{"formula": "gaseous CF3C≡CH", "case": "name: 3,3,3-trifluoropropyne", "xc": "binary-encounter-Bethe (BEB) theory on G0W0 levels//ωB97X-D3(BJ)", "remark": "not checked against measurements", "total electron-impact ionization cross section Q_ion(200 eV) [Å²]": 7.64, "total electron-impact ionization cross section Q_ion(500 eV) [Å²]": 4.91, "total electron-impact ionization cross section Q_ion(1000 eV) [Å²]": 3.09}
{"formula": "gaseous ZrF4(NH3)", "case": "name: amminetetrafluorozirconium", "xc": "binary-encounter-Bethe (BEB) theory on G0W0 levels//ωB97X-D3(BJ)", "remark": "not checked against measurements", "total electron-impact ionization cross section Q_ion(200 eV) [Å²]": 10.4, "total electron-impact ionization cross section Q_ion(500 eV) [Å²]": 6.75, "total electron-impact ionization cross section Q_ion(1000 eV) [Å²]": 4.26}